Calculated properties

NbCu2 [P6/mmm], constrained to the NbAu2 lattice by r²SCAN (remark: doubtful) → phonon-limited resistivity at 300 K 48.4 μΩ cm